First-principles data

[PBE] intermetallic CoCu2Pd3In6 [P2/m], using the CoCu2Au3In6 cell parameters: density of states N(E) averaged over approximately EF ± 0.4 eV = 0.502 states/eV per atom, spin polarization around the Fermi energy = -12.63 %, largest local magnetic moment (spin contribution) = 0.720 Bohr magnetons